First-principles data

LAK gives HfPd2P2 in P-3m1 a DOS within ~0.4 eV of EF of 0.538 states/eV per atom.
r2SCAN+rVV10 gives a neutral Se vacancy (V_Se) in ordered FeS0.5Se0.5 in P4mm (32-atom supercell) a DOS within ~0.4 eV of EF of 0.893 states/eV per atom, a DOS spin polarization near EF of -15.23 %, a total spin moment ms of the cell of 47.12 Bohr magnetons and a largest atomic spin magnetic moment of 2.987 Bohr magnetons.
r2SCAN predicts that a neutral Pd vacancy (V_Pd) in YPdAuIn in F-43m (32-atom supercell) has a DOS within ~0.4 eV of EF of 0.482 states/eV per atom.
WC gives rock-salt NbC in Fm-3m a DOS within ~0.4 eV of EF of 0.373 states/eV per atom.
r2SCAN+SOC gives a neutral Ru-on-Y antisite in LaYRu4 in F-43m (24-atom cell) a DOS within ~0.4 eV of EF of 1.357 states/eV per atom.
PBEsol gives Cu3Al2Te6 in R3 a DOS within ~0.4 eV of EF of 0.506 states/eV per atom.
r2SCAN gives neutral Co on the Zn site (Co_Zn) in MnRhCoZn in F-43m (32-atom supercell) a DOS within ~0.4 eV of EF of 0.879 states/eV per atom, a DOS spin polarization near EF of -30.23 %, a total spin moment ms of the cell of 45.49 Bohr magnetons and a largest atomic spin magnetic moment of 3.742 Bohr magnetons.
PBEsol predicts that a neutral Ge vacancy (V_Ge) in Sr2ZnGeN in P-1 (30-atom supercell) has a DOS within ~0.4 eV of EF of 0.250 states/eV per atom.
PBEsol predicts that Ti6CO2 in P-31m has a DOS within ~0.4 eV of EF of 0.821 states/eV per atom.
HSE06 gives a neutral As vacancy (V_As) (site 1 of 3) in In4AlN2As3 in P1 (30-atom supercell) a DOS within ~0.4 eV of EF of 0.103 states/eV per atom.
r2SCAN predicts that La8Al2Sb2SeS3 in C2/m has a DOS within ~0.4 eV of EF of 0.514 states/eV per atom and an alloy formation enthalpy from the P2/m parent compounds La4AlSbSe2 and La4AlSbS2 of 0.971 meV per atom.
PBEsol predicts that Ni3AuBi8 in R-3 has a DOS within ~0.4 eV of EF of 0.482 states/eV per atom.
optB88-vdW gives a neutral Ni vacancy (V_Ni) (site 2 of 2) in TaNi6Ga in P-6m2 (24-atom supercell) a DOS within ~0.4 eV of EF of 0.619 states/eV per atom.
rev-vdW-DF2 predicts that a Mg dopant on a Zn site (Mg_Zn) in Ca2Zn3Al in P63/mmc (1/18 substitution) has a DOS within ~0.4 eV of EF of 0.424 states/eV per atom.
TM predicts that Pt5P2 in C2/c has a DOS within ~0.4 eV of EF of 0.427 states/eV per atom.
PBEsol gives a Cd dopant on a Ga site (Cd_Ga) in AuGa2 in I4/mmm ((001)-oriented, in-plane biaxial strain of -1%, 1 of 16 sites doped) a DOS within ~0.4 eV of EF of 0.310 states/eV per atom.